## R-3 CaSnF6(01-12) on P-3m1 CaZn2P2(10-11)
r2SCAN+rVV10 with HSE06 band edges results
valence offset (film less substrate): -7.03 eV
conduction offset (film less substrate): -0.56 eV

## Fm-3m Li2Se(110) on Pnma CaSnO3(010)
r2SCAN+rVV10 with HSE06 band edges results
valence offset (film less substrate): 2.38 eV
conduction offset (film less substrate): 1.84 eV